r2SCAN gives the NaCl-type thorium mononitride(001) surface (12.8-Å-thick slab) an electronic density of states near the Fermi level (within about 0.2 eV) of 0.456 states/eV per atom.
vdW-DF-cx predicts that a neutral Sb vacancy (V_Sb) in La6RhSb2 (space group P31m) (27-atom supercell) has an electronic density of states near the Fermi level (within about 0.4 eV) of 1.244 states/eV per atom.
PBEsol predicts that a neutral Ge vacancy (V_Ge) (next to 1 Si and 3 Sn) in ordered Si0.5Ge0.1875Sn0.3125 (space group P1) (32-atom simulation cell, with respect to the elemental phases) has an E_form of 1.5 eV.
HSE06 predicts that a Sb-for-Se substitution (Sb_Se) (5-fold site) in In4S2Se3 (space group C2/m) (11.1% Sb-doped) has an electronic density of states near the Fermi level (within about 0.4 eV) of 0.197 states/eV per atom.
LDA gives Sn3S5Se (space group P31m) a conduction-band effective mass of 0.31 mₑ.
PBEsol gives CoMo6Rh (space group Pm-3) an electronic density of states near the Fermi level (within about 0.4 eV) of 1.160 states/eV per atom, a degree of spin polarisation around EF of -7.82 %, a modulus of rigidity (Hill average) of 111.4 GPa, a Young's modulus (Voigt–Reuss–Hill average) of 294.8 GPa, a highest Γ-point phonon frequency of the simulation cell of 299.1 1/cm and a highest spin magnetic moment among all atomic sites of 0.986 μB.
HSE06 predicts that the CoCuIrRh(11-20) surface (space group P3m1) (6.6-Å-thick slab) has a calculated band gap of 0.0 eV.
r2SCAN gives Cs4Cu2SbBi (space group Amm2) a calculated largest gap near EF of 1.323 eV and a calculated energy gap between occupied and unoccupied states of 1.323 eV.
MACE-MPA-0 (machine-learned potential) gives Ga2Ni4Sr (space group I4/mcm) a modulus of rigidity (Hill average) of 34.13 GPa, a Young's modulus (Voigt–Reuss–Hill average) of 91.46 GPa, an elastic tensor component C11 of 157.3 GPa, an elastic tensor component C12 of 52.61 GPa, an elastic tensor component C13 of 63.96 GPa and an elastic tensor component C33 of 185.6 GPa.
PBEsol gives As2Pt2Sr (space group P2_1/c) an average volume per atom of 20 Å3/atom.
r²SCAN+SOC gives a Ge-for-Ga substitution (Ge_Ga) in AgGaSTe (space group Cc) (sublattice concentration 1/8) (remark: doubtful: it includes the strain energy of another functional's geometry) a substitutional energy of 1.8 eV.
PBEsol gives a Tl-for-Al substitution (Tl_Al) in AlAu (space group Pnma) (6.25% Tl-doped) an electronic density of states near the Fermi level (within about 0.4 eV) of 0.247 states/eV per atom.
r2SCAN gives AsGeW (space group C2/m) a minimum interatomic distance of 2.427 angstrom.
PBEsol predicts that a (100) surface slab of Al2PdTi3 (~10 Å slab cut parallel to {110} of the tetragonal parent structure, with Zn occupying the outermost Al sites) has a work function Φ of 3.9 eV.
r2SCAN gives a neutral S antisite on the Se site (S_Se) (site 3 of 3) in HgS3Se3Zn5 (space group Pm) (24-atom simulation cell, with respect to the elemental phases) an E_form of -0.2 eV.
HSE06 predicts that a neutral Sb antisite on the Pd site (Sb_Pd) in LaNiPdSb2 (space group P4/nmm) (30-atom supercell) has an electronic density of states near the Fermi level (within about 0.4 eV) of 0.323 states/eV per atom.
HSE06 gives Ca substituting for Gd in Gd2Ti2O7 (space group Fd-3m) (1 in 8) a net spin magnetization integrated over the cell of 48 μB and a highest spin magnetic moment among all atomic sites of 6.840 μB.
r2SCAN predicts that Ca2MgPt4Si3 (space group P-4m2) has a unit cell dimension a of 4.187 angstrom and a unit-cell edge length c of 10.25 angstrom.
MVS predicts that MgCoCrS4 (space group Imma) has a highest spin magnetic moment among all atomic sites of 3.040 μB.
PBEsol predicts that Au2Cs3I (space group P4/mmm) has a total (electronic + ionic) dielectric constant of 9.
r2SCAN predicts that a Ge-for-Ti substitution (Ge_Ti) in B11 AuTi (sublattice concentration 1/16) has a unit cell dimension a of 3.310 angstrom, a unit-cell edge length c of 6.129 angstrom, a mean distance between the dopant and its 14 nearest neighbours of 2.983 angstrom and a volume change per atom of -0.224 %.
PBEsol predicts that the Mn3Sn2(10-11) surface (space group R-3m) (4.5-Å-thick slab) (remark: not the ground state; doubtful) has a mean nearest-neighbour distance of 2.474 angstrom and a film thickness t from the outermost nuclear positions of 4.000 angstrom.
r²SCAN+SOC predicts that a neutral Y vacancy (V_Y) (5-fold site) in NS3Se3Y8 (space group R-3m) (30-atom supercell) has an electronic density of states near the Fermi level (within about 0.4 eV) of 0.391 states/eV per atom.
PBEsol gives AuGaTiZn (space group Pmmm) an electronic density of states near the Fermi level (within about 0.4 eV) of 0.586 states/eV per atom.
HSE03 gives a neutral C antisite on the N site (C_N) (site 1 of 3) in CN3Nb3Zr (space group P3m1) (32-atom supercell) an electronic density of states near the Fermi level (within about 0.4 eV) of 0.338 states/eV per atom.
HSE06 gives the (100) surface of MnAl (space group Pmma) (21.3 Å film) (remark: doubtful: it includes the strain energy of another functional's geometry) a surface energy γ of 1.2 J m⁻².
LDA gives a neutral Sb vacancy (site 1 of 3) in Sb3AsTe3 (space group C2/m) (42-atom cell) an electronic density of states near the Fermi level (within about 0.4 eV) of 0.245 states/eV per atom.
PBEsol gives Au2Pt (space group P-3m1) an electronic density of states near the Fermi level (within about 0.4 eV) of 0.443 states/eV per atom.
SevenNet-l3i5 (machine-learned potential) predicts that Cu2GaY2 (space group Cmmm) has a bulk elastic modulus of 64 GPa.
HSE06 gives Te substituting for Si in SiO2 (space group P6322) (1 in 12) a unit cell dimension a of 5.062 angstrom, a unit-cell edge length c of 8.814 angstrom, a mean distance between the dopant and its 4 nearest neighbours of 2.003 angstrom and a volume change per atom of 2.350 %.
HSE06 predicts that neutral H in an interstitial position (H_i) in CdMgTe10Zn8 (space group P1) (40-atom supercell) (remark: doubtful) has a calculated largest gap near EF of 1.335 eV.
r²SCAN+D3(BJ) predicts that the AgLaSb2(100) surface (space group P4/nmm) (8.8-Å-thick slab) (remark: doubtful) has an electronic density of states near the Fermi level (within about 0.2 eV) of 0.179 states/eV per atom.